{"compound": "InRuCo2C", "space_group": "Cmmm", "method": "DFT-r2SCAN", "density of states within about 0.4 eV of the Fermi level [states/eV per atom]": 0.485, "spin polarisation near the Fermi level [%]": -20.58, "largest spin moment on one atom [μB]": 1.021}